{"compound": "Sr₂HgWO₆", "space_group": "P2₁/c, no. 14", "method": "r2SCAN", "change of the gap with temperature near 300 K at a fixed lattice, with r2SCAN's phonons [meV/K]": -0.399}
{"compound": "ZnMoN₂", "space_group": "P6₃mc, no. 186", "system": "(101̄3) surface", "method": "r2SCAN", "remark": "may be polar", "surface energy [J/m2]": 2.24}
{"compound": "Te₂SO₇", "space_group": "Pmn2₁, no. 31", "method": "r2SCAN", "density [g/cm³]": 4.48, "energy above competing phases [meV/atom]": -50, "cohesive energy [eV/atom]": 3.95, "measured": "density 4.61 g/cm³ (calculated from X-ray cell)"}
{"compound": "ZnNi₃O₂(SeO₃)₂", "space_group": "R3̄m, no. 166", "method": "r2SCAN+U", "formation energy [eV/atom]": -1.10}
{"compound": "Lu₂Zr₃O₉", "space_group": "P1̄, no. 2", "method": "r2SCAN", "electronic permittivity": 4.57, "lowest optical vibration at Γ [cm⁻¹]": 24, "highest vibration at Γ, with the longitudinal shift [cm⁻¹]": 841, "mean frequency of the polar vibrations [cm⁻¹]": 29}
{"compound": "Zn₂SnGeP₄", "space_group": "I4̄, no. 82", "system": "carriers: electrons, per-atom: 0.05", "method": "r2SCAN", "superconducting temperature with 0.05 electrons per atom in r2SCAN [K]": 5.2, "superconducting temperature by anisotropic theory with 0.05 electrons per atom in r2SCAN [K]": 5.4, "electron-phonon coupling λ with 0.05 electrons per atom in r2SCAN": 0.67, "logarithmic mean energy of the phonons that couple with 0.05 electrons per atom in r2SCAN [meV]": 16.5}
{"compound": "V₄Re₃Os", "space_group": "Im3̄m, no. 229", "method": "phonons alone in r2SCAN, at 300 K", "mean free path of electrons at 300 K in r2SCAN [nm]": 9.8}
{"compound": "Zn₄Ge₃Se₁₀", "space_group": "I4̄2d, no. 122", "method": "HSE06", "computed least direct gap [eV]": 2.12}
{"compound": "Sr₂Rh", "space_group": "I4/m, no. 87", "system": "spin-orbit: if heavy", "method": "isotropic Eliashberg theory in r2SCAN", "superconducting temperature by isotropic Eliashberg theory [K]": 0.0}
{"compound": "NiP2", "space_group": "Pbca", "system": "(100) surface, no spin", "method": "r2SCAN", "surface energy [J/m2]": 1.00}
{"compound": "Ag5CdSi", "space_group": "P4/mmm", "method": "r2SCAN", "density [g/cm³]": 8.92, "energy above competing phases [meV/atom]": 120, "cohesive energy [eV/atom]": 2.78, "states at Fermi level [per eV per atom]": 0.32}
{"compound": "LaAlTeO₆", "space_group": "P6̄c2, no. 188", "method": "r2SCAN, Reuss's bound at 300 K", "Reuss bulk modulus at 300 K by r2SCAN [GPa]": 143.8}
{"compound": "BeGaAsTe", "space_group": "P3m1", "method": "HSE06 with spin-orbit coupling where it matters, at 300 K", "density-of-states mass of the electrons in HSE06 [mₑ]": 0.24}
{"compound": "ZrSnO₄", "space_group": "Cmmm, no. 65", "system": "temperature: 300", "method": "Boltzmann equation in r2SCAN", "mean lattice thermal conductivity at 300 K by the Boltzmann equation in r2SCAN [W/(m K)]": 29.49, "lattice thermal conductivity in its worst direction at 300 K by the Boltzmann equation in r2SCAN [W/(m K)]": 23.70, "ratio of the best direction's lattice thermal conductivity to the worst's at 300 K by the Boltzmann equation in r2SCAN": 1.66, "mean width of the phonons, as a share of their frequency, at 300 K by the Boltzmann equation in r2SCAN [%]": 1.30, "share of the lattice thermal conductivity that is tunnelling between modes at 300 K by the Boltzmann equation in r2SCAN [%]": 1.00}
{"compound": "In₃AsSe₃", "space_group": "Cm, no. 8", "method": "r2SCAN+rVV10", "density [g/cm³]": 5.33, "energy above competing phases [meV/atom]": 18, "cohesive energy [eV/atom]": 3.30}
{"compound": "LiVN₂", "space_group": "I4̄2d, no. 122", "system": "(101) surface", "method": "r2SCAN", "surface energy [J/m2]": 1.78}